[DFT (PBEsol)] monoclinic PbSnTe4Tl2 (space group C2/m): separation of the closest pair of atoms = 3.057 Å
[DFT (PBEsol)] Zn5S3Te2 (space group C2): separation of the closest pair of atoms = 2.333 Å
[DFT (r2SCAN)] monoclinic AuITe (space group P21/c): separation of the closest pair of atoms = 2.651 Å
[DFT (PBEsol)] monoclinic AlAs6In5 (space group Cm): separation of the closest pair of atoms = 2.477 Å
[DFT (PBEsol)] monoclinic Cd3HgTe5Zn (space group Cm): separation of the closest pair of atoms = 2.632 Å
[DFT (PBEsol)] MgSnO2 (space group P21/m): separation of the closest pair of atoms = 1.994 Å
[DFT (LDA)] monoclinic hafnium(IV) oxide (space group P21/c): separation of the closest pair of atoms = 2.030 Å
[DFT (r2SCAN)] monoclinic GeHfSi3Ti (space group C2): separation of the closest pair of atoms = 2.577 Å
[DFT (PBEsol)] monoclinic potassium sulfhydrate (space group P21/m): separation of the closest pair of atoms = 1.361 Å
[DFT (PBEsol)] baddeleyite-type TiO2 (space group P21/c): separation of the closest pair of atoms = 1.868 Å
[DFT (PBEsol)] hexagonal indium metal(0001) surface (space group P63/mmc), 13.6 Å film (remark: doubtful): separation of the closest pair of atoms = 3.271 Å
[DFT (PBEsol)] Sc2TiSiO7 (space group Cm): separation of the closest pair of atoms = 1.629 Å
[DFT (PBE)] monoclinic GeN2OSi (space group P21): separation of the closest pair of atoms = 1.640 Å
[DFT (PBEsol)] R-diniobium pentoxide: separation of the closest pair of atoms = 1.759 Å
[DFT (PBEsol)] monoclinic lanthanum orthotantalate (space group C2/c): separation of the closest pair of atoms = 1.869 Å
[DFT (PBEsol)] PdNiGe2 (space group P21/m): separation of the closest pair of atoms = 2.327 Å
[DFT (PBEsol)] monoclinic N4Ti3Zr (space group C2/m): separation of the closest pair of atoms = 2.060 Å
[DFT (PBEsol)] Ge5S2Te3 (space group Cm): separation of the closest pair of atoms = 2.496 Å
[DFT (PBEsol)] TaW6 (space group C2/m): separation of the closest pair of atoms = 2.720 Å
[DFT (PBEsol)] monoclinic IrRu (space group C2/m): separation of the closest pair of atoms = 2.668 Å
[DFT (PBEsol)] InAl6 (space group C2/m): separation of the closest pair of atoms = 2.822 Å
[DFT (PBE)] monoclinic Al9Ir2 (space group P21/c): separation of the closest pair of atoms = 2.471 Å
[DFT (PBE)] monoclinic GeSiTaTi (space group Cm): separation of the closest pair of atoms = 2.558 Å
[DFT (PBEsol)] monoclinic AlAs4Ga4Sb (space group Cm): separation of the closest pair of atoms = 2.448 Å